amorphous TiO2 with 4.1 OH/nm², tetrakis(dimethylamido)titanium adsorbed on a full inhibitor layer of butanethiol (bound by BuSH + OH* → C4H9S* + H2O; 2.7 per nm²), less one molecule per cell,, surface cell area 1.46 nm² by transition-state theory on optB88-vdW//r2SCAN+rVV10 (remark: not checked against measurements; one patch of a glass that a learned potential made; with estimated vibrations) -> Arrhenius activation energy of molecular desorption (250 °C) 1.65 eV, log10 of the rate constant of molecular desorption in s⁻¹ (150 °C) 1.0, log10 of the rate constant of molecular desorption in s⁻¹ (250 °C) 4.7, log10 of the rate constant of molecular desorption in s⁻¹ (350 °C) 7.3
atomic Cl adsorbed on α-cristobalite SiO2(101) with 4.9 F per nm², coverage 0.61 per nm² by r2SCAN+rVV10 (remark: not checked against measurements) -> adsorption energy (negative if bound) -0.23 eV, adsorption energy (against half a free Cl2 molecule) 1.08 eV
second intermediate in the aqueous cleavage of the Si-O bond of Si(OH)3-OAl(OH)3⁻ (a cluster model of a silicate of Al) by water (helped by H3PO4), 3 further explicit waters, etchant at 1 mol/L, associative path; at this point: adduct by ωB97M-V/SMD//B3LYP-D4 -> Si-O Wiberg bond order (bond to the leaving group) 0.42, intrinsic atomic orbital charge on the central Si 1.88 e, intrinsic atomic orbital charge on the leaving O -0.88 e
amorphous InGaZnO_x (In/Ga/Zn molar ratio 2/1/1), In atom (bonded to 6 O; 3.87 Å from the defect) at an O vacancy holding one H (charge -1; as H on metal; the missing O was bonded to 2 In and 1 Ga; nearest metals Ga at 1.5 Å, In at 1.7 Å, In at 2.3 Å, Ga at 3.8 Å and In at 3.9 Å) by LAK on r2SCAN geometries (remark: such values missed their lab check, which had only other elements; a learned potential made the glass; metals trap two of the electrons, and in HSE06 such forms are almost never as stable as charge +1) -> quadrupole coupling C_Q of ¹¹⁵In 136 MHz